Simulation summary

Within r2SCAN+rVV10, MnTiTe2 [Pmmn] is found to have a magnetization M of 0.00 μB/atom.
Ba2MoS4 [Pnma] was studied in r²SCAN, where its magnetization M equals 0.00 μB/atom.
Within r²SCAN, AlB2-type CrB2 is found to have a magnetization M of 0.00 μB/atom.
Within r²SCAN, monoclinic CuSrS2O6 [P21, monoclinic] is found to have a magnetization M of 0.00 μB/atom.
HfRu2Te6 [Pnnm] was studied in r2SCAN+rVV10, where its magnetization M equals 0.00 μB/atom.
Within r²SCAN, MnAl2VS5 [Pm] is found to have a magnetization M of 0.00 μB/atom.
Within r²SCAN, monoclinic MoSc3N4 [P2/c, monoclinic] is found to have a magnetization M of 0.00 μB/atom.
Within r²SCAN, AlBO3 [C2/m] is found to have a magnetization M of 0.00 μB/atom.